Simulation summary

At the DFT-PBEsol level, Lu2SrS2H4 (space group #139) (under uniaxial strain of -0.5% in the [100] direction) shows a min. optical phonon freq. at Γ (imag. as negative) of 71.35 cm^-1. At the PBEsol+D3 level, AsSCl (space group #11) shows a min. optical phonon freq. at Γ (imag. as negative) of 81.82 cm^-1. At the optB88-vdW level, B2 GaCo (shear strain of +6.75% between the [001] and [110] directions) shows a min. optical phonon freq. at Γ (imag. as negative) of 185.9 cm^-1. According to SevenNet-l3i5 (machine-learned potential), Nb2Ba2O7 (space group #12) (at p = 4 GPa) has a min. optical phonon freq. at Γ (imag. as negative) of 52.82 cm^-1. At the DFT-r2SCAN level, Cd4HgSeTe4 (space group I-4) (+1.2% uniaxial strain along [110]) shows a min. optical phonon freq. at Γ (imag. as negative) of 31.88 cm^-1. At the MACE-MPA-0 (machine-learned potential) level, Zn2Cd4Se2Te3S (space group #1) (+2% biaxial strain in (100), no Poisson relaxation) shows a min. optical phonon freq. at Γ (imag. as negative) of 38.80 cm^-1. At the BLYP level, cubic perovskite CdCsCl3 (biaxially strained by +1.5% in the (001) plane) shows a min. optical phonon freq. at Γ (imag. as negative) of 36.65 cm^-1. At the PET-OMat-S (machine-learned potential) level, LiCd2GaSe4 (space group I-4) shows a min. optical phonon freq. at Γ (imag. as negative) of 50.30 cm^-1.